First-principles data

indium phosphide (InP), Mg dopant on an In site paired with antisite P on the In sublattice, charge +1, Cs symmetry, local vibrational mode: the highest of 12 found about its light atoms by r2SCAN (remark: further local modes may be missing) → fraction of the mode's kinetic energy localized on the defect's P atom 0.61, fractional contribution to the mode kinetic energy from one P neighbor 2.23 Å from the defect's P 0.24, max. E_kin(atom)/E_kin(mode) among the 3 P atoms at 2.27 Å from the defect P 0.05, weight in the mode's kinetic energy distribution (KED) of a single P at 2.27 Å from the defect P, 2nd highest of 3 such atoms 0.03, weight in the mode's kinetic energy distribution (KED) of a single P at 2.27 Å from the defect P, 3rd highest of 3 such atoms 0.03, displacement angle θ relative to ⟨111⟩ (defect P) 12 °